First-principles data

[r²SCAN] Mo [Im-3m, cubic], Cu-S pair (Cu on Mo's site and S on Mo's site), 108-site supercell, 2.36 Å apart on lattice sites 2.73 Å apart, no shared host neighbours (remark: this method missed its lab check on indium's pairs in Cu and Ag; may not be converged with the k-mesh): binding energy Eb (positive values indicate an attractive interaction) = 0.062 eV